{"compound": "Mg2ZrIn5", "space_group": "I4/mmm", "method": "r²SCAN", "remark": "elastically unstable", "mass density [g cm⁻³]": 6.42}
{"compound": "C14H12Ag2N8S2", "space_group": "Aea2", "method": "r2SCAN+rVV10", "mass density [g cm⁻³]": 2.22}
{"compound": "ZnRh3Hf2", "space_group": "P-3m1, #164", "method": "r²SCAN", "remark": "elastically unstable", "mass density [g cm⁻³]": 12.7}
{"compound": "CuNb2O6", "space_group": "C2", "method": "r²SCAN", "mass density [g cm⁻³]": 5.75, "measured": "CuNb2O6 (phase not stated): density = 5.6 g/cm³"}